Simulation summary

SevenNet-l3i5 (machine-learned potential) gives Hf<sub>2</sub>Ta<sub>3</sub>WC<sub>6</sub> (C2, no. 5) (+1% uniaxial strain along [100]) a total energy per atom referenced to zero strain of 1.181 meV/atom and a σ (uniaxial, tension positive) of 3.291 GPa.

DFT-PBEsol predicts that Na<sub>8</sub>IrPtO<sub>8</sub> (P4/m, no. 83) (+1.2% uniaxial strain along [110]) has a total energy per atom referenced to zero strain of 0.404 meV/atom and a σ (uniaxial, tension positive) of 0.936 GPa.

PET-OMat-S (machine-learned potential) gives Mn<sub>3</sub>PtN (P-4m2, no. 115) (-3.6% biaxial strain in the (001) plane, other dimensions held) (remark: doubtful) a total energy per atom referenced to zero strain of 25.22 meV/atom and a mean in-plane stress σ<sub>∥</sub> (positive = tensile) of -9.176 GPa.

DFT-PBEsol gives hexagonal diamond Si (P6<sub>3</sub>/mmc, no. 194) (-2.25% biaxial strain in the (0001) plane, other dimensions held) a total energy per atom referenced to zero strain of 16.09 meV/atom and a mean in-plane stress σ<sub>∥</sub> (positive = tensile) of -5.906 GPa.

DFT-PBE gives Y2ScInN4 (I4/mmm) (-2% biaxial strain in the (110) plane) a total energy per atom referenced to zero strain of 12.38 meV/atom and a mean in-plane stress σ<sub>∥</sub> (positive = tensile) of -7.472 GPa.

PET-OMat-S (machine-learned potential) gives ordered inverse spinel Mg<sub>2</sub>TiO<sub>4</sub> (-3% biaxial strain in the (001) plane) a total energy per atom referenced to zero strain of 12.52 meV/atom and a mean in-plane stress σ<sub>∥</sub> (positive = tensile) of -6.256 GPa.

PET-OMat-S (machine-learned potential) gives GdYGe<sub>2</sub> (Amm2, no. 38) (+1% biaxial strain in the (100) plane, other dimensions held) a total energy per atom referenced to zero strain of 2.385 meV/atom and a mean in-plane stress σ<sub>∥</sub> (positive = tensile) of 1.602 GPa.

PET-MAD-S 1.6 (machine-learned potential) predicts that a sheet of TaSe2 (-1% uniaxial strain in its plane, at right angles to a shortest lattice vector) has a total energy per atom referenced to zero strain of 0.689 meV/atom and a uniaxial stress (tension positive) of -0.662 N/m.